DFT results

OH(ads) on F-precovered Mo(321) with an F areal density of 10.8 × 10^14 cm⁻², cell cross-section 1.11 nm^2
functional: rev-vdW-DF2
net atoms-in-molecules (AIM) charge of the adsorbate: -0.56 e
work function change upon adsorption, ΔΦ: 0.00 eV
highest-frequency harmonic mode of the adsorbate: 3463 1/cm

amorphous mixed oxide of indium, gallium and zinc in the atomic proportions 1:4:1, O atom (bonded to 3 Ga; 2.82 Å from the defect) at an O vacancy (charge +2; the missing O was bonded to 1 In and 3 Ga; nearest metals Ga at 2.1 Å, Ga at 2.2 Å, Ga at 2.3 Å, In at 2.5 Å and Ga at 3.1 Å)
functional: HSE06 on r²SCAN geometries
remark: such values missed their lab check; a learned potential made the glass; includes a lasting rearrangement of the glass
nuclear quadrupole coupling constant C_Q of ¹⁷O: 5.99 MHz

Hf2Si2O5N2 with an amorphous structure, one Ar atom, solute at rest in its lowest-energy site in one amorphous cell, centred 2.68 Å from the nearest atom of the solute-free host, minimum solute–host separation r(Ar–O) = 2.84 Å
functional: r²SCAN+rVV10
remark: a learned potential made the glass
net atomic charge on Ar (Bader): -0.01 e
max. glass-atom displacement: 0.18 Å
glass strain energy: 0.07 eV

initially clean Cu(100) with 7.9 Cl atoms added per nm², recoil ejection of Cl from the surface, one trajectory with 3.582 eV imparted along the outward normal to the topmost atom, Cl, held to the surface by 4 Cl-Cu bonds, 1.01 nm² surface cell at 0 K
functional: r²SCAN molecular dynamics
vertical rise Δz of Cl at 13.54 fs: 0.58 Å
vertical rise Δz of Cl at 25.32 fs: 1.02 Å
vertical rise Δz of Cl at 42.02 fs: 1.55 Å
vertical rise Δz of Cl at 62.39 fs: 2.08 Å
vertical rise Δz of Cl at 82.54 fs: 2.53 Å
vertical rise Δz of Cl at 109.22 fs: 3.04 Å